Crystal & System & Theory & Remark & Result \\
\hline
one hydrogen atom introduced into the amorphous Ta₇₅Si₂₅ structure & most stable site in one supercell, with Ta atoms at 1.96, 1.96, 2.03 and 2.04 Å & DFT (r2SCAN) & a learned potential made the glass & partial charge on hydrogen from Bader analysis -0.64 e; approximate V̄_H per atom 2.6 Å³; maximum atomic displacement in the host (occurring for Si) 0.19 Å \\
an O vacancy holding one H in amorphous In-W-Zn oxide (In:W:Zn = 3:1:2) & charge 0, with H bonded to In at 1.78 Å, In at 2.37 Å, and 2.73 Å from the nearest O & DFT (r2SCAN) & a learned potential made the glass & QB(H) -0.37 e \\
V_O containing one H in amorphous In_3Mg_1Zn_2O_x & charge 0, H coordinated by Zn at 1.81 Å and In at 1.86 Å, nearest-neighbour O of H at 2.74 Å & DFT (r2SCAN) & a learned potential made the glass & QB(H) -0.46 e \\
V_O containing one H in amorphous Al_1Sn_2Zn_4O_x & charge 0, H coordinated by Zn at 1.78 Å and Sn at 1.93 Å, nearest-neighbour O of H at 2.60 Å & DFT (r2SCAN) & a learned potential made the glass & QB(H) -0.48 e \\